Calculated properties

* a-In₂O₃, O atom (bonded to 4 In; to 3 In without the defect; 2.47 Å from the defect) at interstitial H (charge -1; as H on metal; nearest metals In at 1.8 Å, In at 2.0 Å, In at 2.5 Å, In at 3.3 Å and In at 3.7 Å): HSE06 on r2SCAN geometries (remark: such values missed their lab check; a learned potential made the glass; usually not the lowest form at this charge) ¹⁷O QCC (C_Q) -1.56 MHz